First-principles data

Compound, Space group, Case, Method, Remark, Calculated band-gap energy [eV]
Ni2 O7 V2, C2/c, -, HSE06, not the ground state, 3.5
Hg3 Pb3 S2 Se4, Cm, -, r2SCANh, -, 1.0
Al5 Fe4 Ga1, P4/mmm, spins alternating (100) planes, PBEsol, -, 0.0
Hf3 O2 Zr1, C2/m, -, rMS-RPBEl, -, 0.0
Bi1 H1 Sr1 Zn1, P3m1, -, optPBE-vdW, -, 0.3
Ir3 Mo1 Nb4, I4/mmm, -, HSE06, -, 0.0
Ni7PtSn8, P-3m1, -1.5% uniaxial strain along [1-100], HISS, -, 0.0
Lu2AsSb, R-3m, -, revTPSS, -, 0.0
C30H15IN9, P1, -, HSE06+D3(BJ), -, 0.5
Zr3Pt2NiSi3, Imm2, on the lattice of Ti3Pt2NiSi3, HSE06, -, 1.4
C2 Cd1 Fe1 O6, R-3, spins alternating (10-10) planes, HSE06, -, 3.4
PtAs2O2, R-3m, -, r2SCAN+rVV10, -, 0.0